With PBE0@PBE, we obtain for a freestanding sheet of As2S3 an ionization potential (IP) of 6.39 eV. Calculations on Na3CuO3 [#136] (ε_biax = -0.75% in the (110) plane) with DFT (LDA) (remark: doubtful) yield a direction-averaged hole mass m_h (harmonic mean) of 6.710 m_0. With GFN1-xTB (tight binding), we obtain for Al3GaP4 [#8] (ε_[010] = +1.2%, uniaxial) a volume per atom of 21.8 A^3/atom. Calculations on Ba2SrTi3O9 [#65] (ε_biax = -1.5% in the (001) plane) with SevenNet-l3i5 (machine-learned potential) yield an elastic strain energy of 5.763 meV atom⁻¹ and a mean in-plane stress (negative in compression) of -4.925 GPa. Calculations on Gd2PbSe4 [I-42d] with PBE+U yield a net spin moment of 0.00 μB per atom. With PET-OMat-S (machine-learned potential), we obtain for ScTiInC [P-6m2] a C44 of 52.51 GPa. With DFT (r2SCAN), we obtain for HfMo3N4 [#164] a formation enthalpy of -0.70 eV atom⁻¹. Calculations on CdHgSe2 [#115] (P = 2 GPa) with B3LYP yield a computed minimum direct energy gap of 1.091 eV. Calculations on Au3TaSe2Te2 [#35] with DFT-PBEsol yield a transverse wave speed c_T in a polycrystalline solid of 1.434 km s⁻¹ and a Debye temperature from elastic wave velocities of 155.9 K. Calculations on NbTaC2 [#166] with DFT (r2SCAN) yield a volume per atom of 11.2 A^3/atom. Calculations on KZn2Ga [#216] with DFT-PBEsol yield an average DOS within approximately ±0.2 eV of the Fermi level of 0.435 states/eV per atom and a ⟨v_F⟩ of 7.749 10⁵ m/s. Calculations on Ag6Cl5I [Cmmm] with HSE03 yield a computed band gap of 1.79 eV.